Calculated properties

Crystal & Space group & System & Method & E_vac − E_VBM [eV] & measured \\
\hline
alpha-quartz GeO2(0001) surface & - & 5.8 Å film & DFT-PBE & 8.18 & - \\
BrCa2N(11-20) surface & R-3m & 7.3 Å film & SCAN & 3.08 & - \\
InP2Tl(11-20) surface & R3m & 4.3 Å film & DFT-PBE & 5.27 & - \\
h-MgO(11-20) surface & - & 7.0 Å film & DFT (LDA) & 5.51 & MgO (Fm-3m): ionisation energy 9.1 eV (UPS) \\